First-principles data

| compound | functional | remark | highest occupied level relative to the bulk valence band maximum [eV] | lowest empty level relative to the bulk CBM [eV] |
|---|---|---|---|---|
| the (-102) twin boundary in monoclinic ZrO2 | r2SCAN meta-GGA | from thin grains and few k-points, so it can be tenths of an eV off | 0.31 | -0.17 |
| Σ3 (111)[1-10] symmetric tilt grain boundary in diamond-cubic Si | GGA-PBEsol | from thin grains and few k-points, so it can be tenths of an eV off | 0.05 | 0.20 |
| twin boundary on the (201) plane of β-Ga2O3 | GGA-PBEsol | from thin grains and few k-points, so it can be tenths of an eV off; may depend on the cell's size | 0.26 | 0.01 |
| Σ15 (5-12)[11-2] symmetric tilt grain boundary in diamond-cubic C | r2SCAN meta-GGA | from thin grains and few k-points, so it can be tenths of an eV off; a lower structure may exist | -0.26 | -0.18 |